## hexagonal Ge1 La2 Rh3 (No. 194), Sb substituting for Ge (SbGe), 1 in 6
vdW-DF2 results
DOS within ~0.4 eV of E$_{F}$: 0.685 states/eV per atom

## tetragonal Ag2 Au1 S4 V1 (No. 121), neutral vanadium vacancy defect (Va$_{\mathrm{V}}$), 32-atom cell
PBEsol results
DOS within ~0.4 eV of E$_{F}$: 0.509 states/eV per atom

## orthorhombic Co2 Hf5 Pt1 (No. 69), Cu substituting for Co (CuCo), 1 in 8
PBEsol results
DOS within ~0.4 eV of E$_{F}$: 1.040 states/eV per atom

## 1T-TiSe$_{2}$, Lu substituting for Ti (LuTi), 25% Lu
rMS-RPBEl results
DOS within ~0.4 eV of E$_{F}$: 0.269 states/eV per atom

## Ti2NbZn (P4/mmm)
PBEsol results
DOS within ~0.4 eV of E$_{F}$: 1.023 states/eV per atom

## CaTiIr2Ge (I-4m2), neutral Ir vacancy, 25-atom cell
r2SCAN+SOC results
DOS within ~0.4 eV of E$_{F}$: 0.651 states/eV per atom

## La2Ir3Ga (R-3m), Ni substituting for Ir, 1 in 12
HSEsol results
DOS within ~0.4 eV of E$_{F}$: 0.408 states/eV per atom

## orthorhombic Cu1 O3 Sr2 (No. 71), Se substituting for O (SeO) (next to 2 Cu), 1 in 15
BEEF-vdW results
DOS within ~0.4 eV of E$_{F}$: 0.140 states/eV per atom

## monoclinic Al5 Nb2 Ru7 (No. 10), neutral antisite Nb on the Al sublattice (NbAl) (next to 6 Al and 8 Ru), 28-atom cell
mBEEF results
remark: doubtful: the average over energy may be far from the value at the Fermi level itself, and can even change the other way
DOS within ~0.4 eV of E$_{F}$: 0.370 states/eV per atom

## Ru2Cl5I (Amm2), neutral Cl vacancy (site 1 of 3), 32-atom cell
r2SCAN+SOC results
DOS within ~0.4 eV of E$_{F}$: 0.668 states/eV per atom

## monoclinic Al5 Mo1 (No. 15)
r2SCAN+D3(BJ) results
DOS within ~0.4 eV of E$_{F}$: 0.248 states/eV per atom

## B27 TiSi
v2-sregTM results
DOS within ~0.4 eV of E$_{F}$: 0.397 states/eV per atom

## orthorhombic Ir5 Pt1 Sc6 (No. 65), neutral antisite Sc on the Ir sublattice (ScIr) (site 3 of 3), 36-atom cell
r²SCAN results
DOS within ~0.4 eV of E$_{F}$: 0.446 states/eV per atom

## WC-type RuB
MS1 results
DOS within ~0.4 eV of E$_{F}$: 0.272 states/eV per atom

## hexagonal Al3 Ca3 Ge2 Zn1 (No. 189), neutral antisite Al on the Ge sublattice (AlGe), 27-atom cell
optB86b-vdW results
DOS within ~0.4 eV of E$_{F}$: 0.319 states/eV per atom

## monoclinic Ag1 Au2 Te4 (No. 15), neutral Au interstitial (Au$_{\mathrm{i}}$), 28-atom cell
r²SCAN results
DOS within ~0.4 eV of E$_{F}$: 0.371 states/eV per atom

## hexagonal As1 Rh6 Sn3 Sr1 (No. 187), neutral Sn vacancy defect (VSn), 33-atom cell
HSE12s results
DOS within ~0.4 eV of E$_{F}$: 0.417 states/eV per atom

## Co2AlGe (Fm-3m)
BLYP results
DOS within ~0.4 eV of E$_{F}$: 0.488 states/eV per atom
spin polarisation near the Fermi level: 16.36 %
maximum atom-resolved spin moment: 0.621 μB

## monoclinic As3 Mo1 Nb1 (No. 12), P substituting for As (PAs) (next to 3 Mo and 1 Nb), 1 in 18
r²SCAN results
DOS within ~0.4 eV of E$_{F}$: 0.438 states/eV per atom

## orthorhombic Ca5 In1 Si2 (No. 69), neutral In vacancy defect (VIn), 32-atom cell
HSE06 results
DOS within ~0.4 eV of E$_{F}$: 0.401 states/eV per atom

## triclinic As1 S5 Sc1 Y5 (No. 1)
HISS results
DOS within ~0.4 eV of E$_{F}$: 0.351 states/eV per atom
mixing energy relative to Sc$_{6}$AsS$_{5}$ and Y$_{6}$AsS$_{5}$ in the C2/m structure: 12.83 meV per atom

## orthorhombic Si3 Ta5 (No. 69), Pb substituting for Ta (PbTa) (11-fold site), 1 in 20
PBEsol results
DOS within ~0.4 eV of E$_{F}$: 0.398 states/eV per atom

## tetragonal Ba3 Eu1 O10 Ti4 (No. 139)
r²SCAN results
DOS within ~0.4 eV of E$_{F}$: 0.466 states/eV per atom
spin polarisation near the Fermi level: 45.94 %
maximum atom-resolved spin moment: 6.795 μB
mixing energy relative to Ba$_{2}$Ti$_{2}$O$_{5}$ and Eu$_{2}$Ti$_{2}$O$_{5}$ in the P4/mmm structure: 16.34 meV per atom

## VPt2Pd6 (Fmmm)
r2SCAN+SOC results
DOS within ~0.4 eV of E$_{F}$: 1.001 states/eV per atom